compound	symmetry	system	method	remark	result
B20 NiSi	-	-	TPSS	doubtful: the average over energy may be far from the value at the Fermi level itself, and can even change the other way	density of states within about 0.2 eV of the Fermi level 0.328 states/eV per atom
Sc3In2Al	P4/mmm, No. 123	-	HSEsol	-	density of states within about 0.2 eV of the Fermi level 0.526 states/eV per atom
HfWRuC	P-6m2, No. 187	-	LDA	-	density of states within about 0.2 eV of the Fermi level 0.480 states/eV per atom
Zn3Ge5	R-3m, No. 166	-	LAK	doubtful	density of states within about 0.2 eV of the Fermi level 0.318 states/eV per atom
Sr2Ni2Si5Ge	Amm2, No. 38	under 6 GPa pressure	vdW-DF-cx	-	density of states within about 0.2 eV of the Fermi level 0.296 states/eV per atom
Ba2ScZrO6	Fm-3m	-	PBEsol	-	density of states within about 0.2 eV of the Fermi level 0.722 states/eV per atom
Co2FeGa	P4/mmm, No. 123	with the lattice vectors of Co2FeAl	HSE06	-	density of states within about 0.2 eV of the Fermi level 0.277 states/eV per atom; spin polarisation near the Fermi level -21.79 %; largest spin moment on one atom 3.179 μB
GaSbNP	P3m1	-	PBEsol	-	density of states within about 0.2 eV of the Fermi level 0.342 states/eV per atom; shear modulus (Hill average) 24.98 GPa; Young's modulus (Hill average) 66.48 GPa; elastic constant C11 117.8 GPa; elastic constant C12 66.32 GPa; elastic constant C13 28.98 GPa
Zr2CrMn2Fe	C2/m, No. 12	-	LDA	doubtful	density of states within about 0.2 eV of the Fermi level 0.963 states/eV per atom; spin polarisation near the Fermi level 15.48 %; largest spin moment on one atom 1.488 μB
PdAuAgIn	Pmmm, No. 47	-	BLYP	doubtful: it relaxed to a cell whose proportions differ from the given one's by over 8%	density of states within about 0.2 eV of the Fermi level 0.390 states/eV per atom; mean Fermi velocity 8.159 10⁵ m/s
VNb2CN2	I4/mmm	-	r²SCAN	-	density of states within about 0.2 eV of the Fermi level 0.498 states/eV per atom; Drude plasma energy (mean over directions) 6.986 eV; Drude plasma energy (in the basal plane) 8.458 eV; Drude plasma energy (along c) 1.827 eV; resistivity times mean free path, ρλ (mean over directions) 6.849 10⁻¹⁶ Ω m²; resistivity times mean free path, ρλ (in the basal plane) 4.690 10⁻¹⁶ Ω m²
AuInSe4	C2/m, No. 12	-	r²SCAN	-	density of states within about 0.2 eV of the Fermi level 0.213 states/eV per atom